First-principles data

ordered Cs$_{0.25}$Li$_{0.75}$F (Pm-3m, no. 221) was studied in PET-OMAD-S (machine-learned potential), where its bulk modulus equals 39 GPa.

Within SevenNet-0 (machine-learned potential), AlCuTi (F-43m, no. 216) is found to have a bulk modulus of 107 GPa.

Al$_2$TiTa (P4/mmm, no. 123) (SL with (m, n) = (1, 1)) was studied in PET-OMat-S (machine-learned potential), where its bulk modulus equals 129 GPa.

Within rSCAN, rocksalt rubidium iodide is found to have a bulk modulus of 11 GPa. Experimentally, it has a bulk modulus of 10.6 GPa (300 K).

Within MACE-MPA-0 (machine-learned potential), Cu$_2$AgNi (P4/mmm, no. 123) is found to have a bulk modulus of 129 GPa.

fcc lanthanum was studied in GGA-PBEsol, where its bulk modulus equals 27 GPa. When it is measured, the bulk modulus is 23.1 GPa (fcc).

Within PET-MAD-S 1.6 (machine-learned potential), TaAlC$_2$ (R-3m, no. 166) is found to have a bulk modulus of 252 GPa.

D022 NbAl3 (I4/mmm) was studied in r²SCAN, where its bulk modulus equals 136 GPa.

ordered Na$_{0.5}$Li$_{0.5}$Cl (P4/mmm, no. 123) was studied in GGA-PBEsol, where its bulk modulus equals 30 GPa.

Within EAM (force field), PtAuCu6 (Fm-3m) is found to have a bulk modulus of 121 GPa.

Ni$_2$LaSi$_2$ (I4/mmm, no. 139) was studied in GGA-PBEsol, where its bulk modulus equals 132 GPa.

Within r²SCAN, PdNiSi4 (P4/mmm) is found to have a bulk modulus of 149 GPa.

Within PET-OMAD-S (machine-learned potential), MoAg (P4/nmm, no. 129) is found to have a bulk modulus of 164 GPa.

Ni$_2$CaAs$_2$ (I4/mmm, no. 139) was studied in GGA-PBEsol, where its bulk modulus equals 99 GPa.

Within PET-OMAD-S (machine-learned potential), Hf$_2$CN (P4/mmm, no. 123) is found to have a bulk modulus of 246 GPa.

CoRuAl2 (P4/mmm) was studied in PET-OMAD-S (machine-learned potential), where its bulk modulus equals 192 GPa.